Simulation summary

crystal & space group & system & lab value & functional & remark & result \\
\hline
ordered Ag$_2$Hf$_{0.5}$Ti$_{0.5}$Se$_3$ & #143 & - & - & r2SCAN+rVV10 & - & total magnetic moment per atom 0.00 Bohr magnetons per atom \\
CuAmO$_2$(0001) surface & #194 & - & - & r2SCAN+U & - & surface formation energy 0.90 J/m^2 \\
Hf$_3$ZrO & #8 & - & - & r2SCAN & - & formation energy per atom -1.14 eV/atom \\
BePt$_2$S$_3$ & #119 & carriers: both & - & HSE06 & or more & m$_h$* in the heaviest direction (HSE06) 50 m0 \\
ZnBe$_3$Se$_4$ & #215 & temperature: 300 & - & Boltzmann equation in the hybrid HSE06 & - & HSE06-BTE ⟨κ$_l$⟩ at 300 K 28.64 W/mK; smallest principal value of the HSE06 BTE lattice thermal conductivity tensor at 300 K 28.64 W/mK; highest-to-lowest directional ratio of lattice thermal conductivity κ$_l$ at 300 K obtained by solving the BTE with HSE06 1.00; HSE06 mean relative line width of the phonon modes at 300 K from the Peierls-Boltzmann equation 0.46 %; fractional contribution of the wave-like channel to κ$_{ph}$ at T = 300 K (BTE, HSE06 force constants) 0.63 % \\
ZnCoS$_2$ & #26 & - & - & r2SCAN & without scattering by spins & lattice thermal conductivity along the a axis at 300 K from the Boltzmann transport equation with r2SCAN 35.77 W/mK; b-axis lattice thermal conductivity at 300 K from the Boltzmann transport equation with r2SCAN 33.01 W/mK; κ$_{ph}$ ∥ c (300 K, BTE, r2SCAN) 32.37 W/mK; Tr(κ$_L$)/3 of the isotopically pure material at 300 K (BTE, r2SCAN functional) 35.93 W/mK; largest principal value of the r2SCAN BTE lattice thermal conductivity tensor at 300 K 35.77 W/mK \\
ordered Ga$_{0.25}$Al$_{0.75}$As & #215 & temperature: 300 & - & Boltzmann equation in r2SCAN & - & κ$_l$,avg at T = 300 K (r²SCAN) 48.6 W/mK; lattice contribution to the thermal conductivity along the least conducting axis at 300 K, calculated by solving the BTE with the r²SCAN functional 48.58 W/mK; highest-to-lowest directional ratio of lattice thermal conductivity κ$_l$ at 300 K obtained by solving the BTE with r2SCAN force constants 1.00; average relative linewidth ⟨Γ/ω⟩ at 300 K from the r2SCAN phonon Boltzmann equation 0.30 %; ratio of coherence conductivity κ$_c$ to total lattice thermal conductivity κ$_L$ at 300 K (BTE with the r2SCAN functional) 1.00 % \\
osmium digermanide & #123 & - & OsGe2 (monoclinic, C2/m): density 11.1 g/cm³ (pycnometric) & PBEsol & - & density 11.43 g cm⁻³; energy relative to the most stable decomposition products 180 meV atom⁻¹; density of states at the Fermi energy 0.157 per eV per atom \\